First-principles data

K₂Zn(H₂P₂O₇)₂·2H₂O (P1̄, no. 2), hole transport / r2SCAN + SOC (remark: The holes are so heavy that they may hop rather than move in bands, which the calculation assumes) / maximum PF/τ at room temperature 4.2 ×10¹⁰ W/(m K² s) / maximum PF/τ at 600 K 3.8 ×10¹⁰ W/(m K² s) / maximum PF/τ at 900 K 3.7 ×10¹⁰ W/(m K² s)
Mg₂CdZn₂S₅ (I4̄m2, no. 119), conduction-band electrons / r2SCAN + SOC / maximum PF/τ at room temperature 1.9 ×10¹⁰ W/(m K² s) / maximum PF/τ at 600 K 5.3 ×10¹⁰ W/(m K² s) / maximum PF/τ at 900 K 8.9 ×10¹⁰ W/(m K² s)
Ba₂SnSbAs (P2₁/m, no. 11), hole transport / r2SCAN + SOC (remark: The undoped crystal's own electrons and holes change the coefficient by 10 μV/K or more up to 10¹⁹ per cm³ at 300 K, up to 10²⁰ at 600 K and up to 10²⁰ at 900 K, and the second set's often at heavier doping and lower temperature too. Those values, of which some even have their sign reversed, hang on the gap, and on giving electrons and holes the same relaxation time. r2SCAN usually makes a gap too narrow. HSE06 gives these bands a gap of 0.28 eV) / maximum PF/τ at room temperature 3.6 ×10¹⁰ W/(m K² s) / maximum PF/τ at 600 K 8.2 ×10¹⁰ W/(m K² s) / maximum PF/τ at 900 K 11 ×10¹⁰ W/(m K² s)
Sr3O(CO4) (I4/mcm), holes / HSE06 + SOC / maximum PF/τ at room temperature 14 ×10¹⁰ W/(m K² s) / maximum PF/τ at 600 K 40 ×10¹⁰ W/(m K² s) / maximum PF/τ at 900 K 54 ×10¹⁰ W/(m K² s)
ordered Ba₀.₈Sr₀.₂F₂ (I4/m, no. 87), conduction-band electrons / r2SCAN + SOC / maximum PF/τ at room temperature 3.0 ×10¹⁰ W/(m K² s) / maximum PF/τ at 600 K 8.3 ×10¹⁰ W/(m K² s) / maximum PF/τ at 900 K 15 ×10¹⁰ W/(m K² s)
CsV3O8 (P21/m), holes / r2SCAN + SOC (remark: The holes are so heavy that they may hop rather than move in bands, which the calculation assumes) / maximum PF/τ at room temperature 9.4 ×10¹⁰ W/(m K² s) / maximum PF/τ at 600 K 12 ×10¹⁰ W/(m K² s) / maximum PF/τ at 900 K 13 ×10¹⁰ W/(m K² s)
stannite Cu₂HgSnTe₄, hole transport / r2SCAN + SOC (remark: The undoped crystal's own electrons and holes change the coefficient by 10 μV/K or more up to 10²⁰ per cm³ at 300 K, up to 10²⁰ at 600 K and up to 10²⁰ at 900 K, and the second set's often at heavier doping and lower temperature too. Those values, of which some even have their sign reversed, hang on the overlap, and on giving electrons and holes the same relaxation time. r2SCAN can close a real gap. HSE06 gives these bands a gap of 0.19 eV) / maximum PF/τ at 900 K with a Seebeck coefficient of at least 100 μV/K in magnitude 32 ×10¹⁰ W/(m K² s)
portlandite Ca(OH)₂, conduction-band electrons / HSE06 + SOC / maximum PF/τ at room temperature 2.9 ×10¹⁰ W/(m K² s) / maximum PF/τ at 600 K 8.1 ×10¹⁰ W/(m K² s) / maximum PF/τ at 900 K 15 ×10¹⁰ W/(m K² s)